compound & symmetry & case & theory & result \\
\hline
Co1 Hf1 Pd1 Sn1 & F$\bar{4}$3m, no. 216 & - & r2SCAN+rVV10 & volume per atom 16 Å^3/atom \\
Ca6 Li1 N6 Ni5 & P2/m, no. 10 & double counting: fixed, bands: r2scan, kelvin: 600 & r2SCAN+DMFT at 600 K with a fixed double counting & percentage of magnetic-ion-derived states at the poorer edge of the DMFT gap E$_{g}$, reported as 0 if E$_{g}$ is zero or set by a wide band 0.00 % \\
In$_{2}$S$_{3}$ (indium sulfide) & P6$_{1}$, no. 169 & - & r2SCAN+rVV10 & total magnetic moment per atom 0.0 Bohr magnetons per atom \\
Cu3 Mg2 Na1 O12 Ru2 & Pn$\bar{3}$, no. 201 & - & r2SCAN+U & energy relative to competing phases 5 meV/atom \\